Computed values

With DFT (r2SCAN), we obtain for Cu4NiRh2 in I4/mmm (at the lattice parameters of Rh2NiZn4) an average nearest-neighbor distance of 2.525 Å and an average Cu-site bond length (6 nearest neighbors) of 2.525 Å.

Calculations on FeNaS3 in R-3 (ε_biax = +2% in the (0001) plane, all other strains zero) with DFT (r2SCAN) yield an average nearest-neighbor distance of 2.368 Å, a shortest Na–neighbor distance in the first coordination shell of 2.933 Å and a maximum first-shell bond length around sodium of 3.425 Å.

With DFT (r2SCAN), we obtain for CuCa2Sr in P4mm (at the lattice parameters of SrCa2Au) an average nearest-neighbor distance of 3.335 Å and an average Cu-site bond length (8 nearest neighbors) of 3.209 Å.

With hybrid DFT (HSE06), we obtain for Al4Ga2PNAs4 in Cm (+4.5% shear deformation between [001] and [010]) an average nearest-neighbor distance of 2.206 Å, a shortest Al–neighbor distance in the first coordination shell of 1.919 Å and a maximum first-shell bond length around aluminum of 2.433 Å.

With hybrid DFT (HSE06), we obtain for Pb2Cs2I2Cl3Br in Amm2 (+3.6% shear deformation between [100] and [001]) an average nearest-neighbor distance of 3.130 Å, a shortest Br–neighbor distance in the first coordination shell of 3.033 Å and a maximum first-shell bond length around bromine of 3.033 Å.

With DFT (r2SCAN), we obtain for ZrVW4 in F-43m (on the lattice of ZrNbW4) an average nearest-neighbor distance of 2.821 Å and an average V-site bond length (16 nearest neighbors) of 3.166 Å.

With DFT (r2SCAN), we obtain for SnCdNa2S4 in I-4 (+3.38% shear deformation between [110] and [001]) an average nearest-neighbor distance of 2.512 Å, a shortest Na–neighbor distance in the first coordination shell of 2.724 Å and a maximum first-shell bond length around sodium of 2.838 Å.

With DFT (PBEsol), we obtain for Sn7S5SeTe in R3m (at the lattice parameters of Pb7S5SeTe) an average nearest-neighbor distance of 2.874 Å and an average Sn-site bond length (6 nearest neighbors) of 3.011 Å.

Calculations on Mn4CdSe4Te in Cm (at the lattice parameters of CdZn4Se4Te) with DFT (PBEsol) yield an average nearest-neighbor distance of 2.479 Å and an average Mn-site bond length (4 nearest neighbors) of 2.500 Å.

With DFT (r2SCAN), we obtain for Al2S2Se in Cc (remark: doubtful: two programs disagree under PBEsol) an average nearest-neighbor distance of 2.251 Å, an a-axis lattice constant of 11.41 Å and an average Al-site bond length (4 nearest neighbors) of 2.318 Å.

With hybrid DFT (HSE06), we obtain for ZnHg2MgTe4 in P3m1 (+3.38% shear deformation between [11-20] and [0001]) an average nearest-neighbor distance of 2.764 Å, a shortest Te–neighbor distance in the first coordination shell of 2.676 Å and a maximum first-shell bond length around tellurium of 2.837 Å.

With DFT (r2SCAN), we obtain for ordered Mg0.4Zn0.6Se in R3m (at the lattice parameters of Mg2Zn3S5) an average nearest-neighbor distance of 2.368 Å and an average Se-site bond length (4 nearest neighbors) of 2.382 Å.

Calculations on In2GaZnAu4Ba2 in C222 (ε_biax = +2% in the (001) plane, all other strains zero) with DFT (r2SCAN) yield an average nearest-neighbor distance of 2.928 Å, a shortest Ga–neighbor distance in the first coordination shell of 2.758 Å and a maximum first-shell bond length around gallium of 2.758 Å.

With r2SCAN+rVV10, we obtain for GeAs2Te4 in R-3m (ε_biax = +2.4% in the (0001) plane, all other strains zero) an average nearest-neighbor distance of 2.907 Å, a shortest As–neighbor distance in the first coordination shell of 2.859 Å and a maximum first-shell bond length around arsenic of 3.034 Å.

With DFT (r2SCAN), we obtain for ordered In0.2Al0.8Sb in I-4m2 (ε_biax = -2.4% in the (001) plane, all other strains zero) an average nearest-neighbor distance of 2.650 Å, a shortest Sb–neighbor distance in the first coordination shell of 2.631 Å and a maximum first-shell bond length around antimony of 2.762 Å.

Calculations on Hf3SSe2Te3 in P3m1 (ε_biax = -4.5% in the (0001) plane, all other strains zero) with r2SCAN+D3(BJ) yield an average nearest-neighbor distance of 2.697 Å, a shortest Te–neighbor distance in the first coordination shell of 2.824 Å and a maximum first-shell bond length around tellurium of 2.855 Å.

With DFT (r2SCAN), we obtain for Mg3Sr2O5 in Immm (under uniaxial strain of +1.6% in the [001] direction, other dimensions fixed) an average nearest-neighbor distance of 2.160 Å, a shortest Sr–neighbor distance in the first coordination shell of 2.647 Å and a maximum first-shell bond length around strontium of 2.754 Å.

Calculations on Zr3MgN in Pm-3m (at the lattice parameters of MgTi3N) with DFT (r2SCAN) yield an average nearest-neighbor distance of 2.262 Å and an average Zr-site bond length (2 nearest neighbors) of 2.089 Å.

Calculations on Si7C in Amm2 (+3.38% shear deformation between [100] and [001]) with DFT (r2SCAN) yield an average nearest-neighbor distance of 2.136 Å, a shortest C–neighbor distance in the first coordination shell of 1.993 Å and a maximum first-shell bond length around carbon of 2.188 Å.

With DFT (r2SCAN), we obtain for Cd5Ag in P-6m2 (on the lattice of Au5Ag) an average nearest-neighbor distance of 2.864 Å and an average Cd-site bond length (12 nearest neighbors) of 2.924 Å.

Calculations on SrBa2Sb2 in P-3m1 (at the lattice parameters of Ba2SrBi2) with DFT (r2SCAN) yield an average nearest-neighbor distance of 3.526 Å and an average Sb-site bond length (8 nearest neighbors) of 3.643 Å.

With DFT (r2SCAN), we obtain for Ti2TaHfN4 in Cmmm (at the lattice parameters of HfZrTi2N4) an average nearest-neighbor distance of 2.200 Å and an average Ta-site bond length (6 nearest neighbors) of 2.196 Å.

Calculations on alpha-zinc pyrovanadate in C2/c (+2.25% shear deformation between [010] and [100]) with DFT (r2SCAN) yield an average nearest-neighbor distance of 1.741 Å, a shortest Zn–neighbor distance in the first coordination shell of 1.937 Å and a maximum first-shell bond length around zinc of 2.101 Å.

With DFT (r2SCAN), we obtain for Al4Ni5Ti in P4/mmm (at the lattice parameters of ScNi5Al4) an average nearest-neighbor distance of 2.515 Å and an average Ti-site bond length (14 nearest neighbors) of 2.763 Å.

Calculations on SnTiSe4 in P222_1 (at the lattice parameters of TiSnS4) with DFT (r2SCAN) yield an average nearest-neighbor distance of 2.435 Å and an average Se-site bond length (2 nearest neighbors) of 2.459 Å.

With DFT (r2SCAN), we obtain for Mo3Ta2Nb in Amm2 (at the lattice parameters of NbW2Mo3) an average nearest-neighbor distance of 2.716 Å and a d_avg (Ta site to first-shell neighbours) of 2.874 Å.

Calculations on Ca2Cd2AsS2Cl in Imm2 (on the lattice of Ca2Mg2AsS2Cl) with DFT (r2SCAN) yield an average nearest-neighbor distance of 2.688 Å and an average Cd-site bond length (6 nearest neighbors) of 2.794 Å.

Calculations on ZnAgSbO4 in I-4 (at the lattice parameters of AgZnAsO4) with DFT (r2SCAN) yield an average nearest-neighbor distance of 1.943 Å and an average Sb-site bond length (4 nearest neighbors) of 1.875 Å.

With DFT (r2SCAN), we obtain for Li2GeI4 in C2/m (at the lattice parameters of Li2SnI4) an average nearest-neighbor distance of 2.838 Å and an average Ge-site bond length (6 nearest neighbors) of 3.081 Å.

Calculations on Hf3C2N in P-3m1 (+3.6% shear strain between [0001] and [1-100]) with DFT (r2SCAN) yield an average nearest-neighbor distance of 2.252 Å, a shortest N–neighbor distance in the first coordination shell of 2.266 Å and a maximum first-shell bond length around nitrogen of 2.357 Å.

Calculations on TaSi in P-6m2 (at the lattice parameters of TaAs) with DFT (r2SCAN) yield an average nearest-neighbor distance of 2.619 Å and an average Si-site bond length (6 nearest neighbors) of 2.619 Å.

With DFT (PBEsol), we obtain for hcp cobalt (+1.5% shear deformation between [1-100] and [0001]) an average nearest-neighbor distance of 2.422 Å, a shortest Co–neighbor distance in the first coordination shell of 2.422 Å and a maximum first-shell bond length around cobalt of 2.458 Å.